| compound | symmetry | system | theory | remark | result |
|---|---|---|---|---|---|
| reaction Al(N(CH3)2)2(CH3)* → Al(N(CH3)2)2* + CH3* on Al-terminated γ-TiAl(110) | - | - | harmonic transition-state theory on rev-vdW-DF2 | this method missed its lab check on barriers; the saddle has no imaginary mode on a rigid slab | log10 of the forward rate constant in s⁻¹ at 200 °C 5.5; log10 of the forward rate constant in s⁻¹ at 300 °C 6.9; log10 of the forward rate constant in s⁻¹ at 400 °C 7.8; log10(k_rev/s⁻¹) at 300 °C, per site at unit coverages 8.0; base-10 logarithm of the reactive sticking coefficient at 300 °C 0.0 |
| [001] symmetric tilt boundary Σ17(410) in Al (fcc) | - | - | PBEsol | not checked against measurements | interfacial work of separation 1.80 J m⁻² |
| clean RuAl(110) | - | surface Ru atom (bonded to 6 Al and 4 Ru, and to N of the adsorbate; 0.1 Å above the adsorbate-free surface's top heavy atom; one of 2 alike) beside adsorbed atomic N, θ = 1.00 nm⁻² | RPBE ΔSCF on r²SCAN+rVV10 geometries | its lab check passed, but had no case like this | ΔE_B(Ru 3d5/2) relative to the substrate line 0.68 eV |
| C | No. 227 | Sc substitutional, net charge +1 e | HSE06 | rough, as its electronic state depends on the k-points | smallest eigenvalue of the on-site force-constant matrix of Sc 16.5 eV/Å²; intermediate principal on-site spring constant k_mid of scandium 32.4 eV/Å²; on-site IFC of Sc (stiffest axis) 62.4 eV/Å² |
| gaseous MoCl4(OiPr)⁺ | - | singlet, cation of: tetrachloro(isopropoxo)molybdenum | ωB97X-D3(BJ) | the ion is at best metastable | shortest center-to-ligand Mo-Cl distance 2.178 Å; longest center-to-ligand Mo–Cl distance 2.233 Å; r(Mo-O) 1.758 Å; θ_min(Cl–Mo–Cl) 85 deg; maximum Cl–Mo–Cl valence angle 123 deg; narrowest Cl–Mo–O angle 84 deg |
| a-In–Ga–Zn–O with cation ratio In:Ga:Zn = 10:1:1 | - | O atom (bonded to 4 In at 2.10 to 2.58 Å), sample 2, generated by quenching, no defect introduced | r2SCAN | such values missed their lab check; a learned potential made the glass | C_Q(¹⁷O) -2.99 MHz; quadrupolar asymmetry parameter η_Q 0.82 |
| Na | P63/mmc | - | PBEsol + Boltzmann transport with electron-phonon scattering | the same calculation in r2SCAN missed its lab check on Hall coefficients for a constant mean free path | ordinary Hall effect (OHE) coefficient in a weak a-axis magnetic field at 295 K (negative for electrons) -2.27 ×10⁻¹⁰ m³/C; normal Hall coefficient at 295 K in a weak magnetic field parallel to c (negative for n-type conduction) -2.27 ×10⁻¹⁰ m³/C; direction-averaged initial slope dρ_H/dB of the ordinary Hall resistivity at 295 K (negative if electron-like) -2.27 ×10⁻¹⁰ m³/C; μ_Hall (295 K, e-ph scattering only, from direction-averaged quantities) 67 cm2/V·s |
| InAl7N8 | Cm | C on N's site, an ordered alloy, on the 2a site with 4 Al neighbours at a mean 1.92 Å | r2SCAN | this charge state isn't settled | Bader charge on C for defect charge state q = +4 -0.36 e; Bader charge on C for defect charge state q = +1 -2.08 e; Bader charge on C for defect charge state q = 0 -2.52 e; Bader charge on C for defect charge state q = -1 -3.08 e |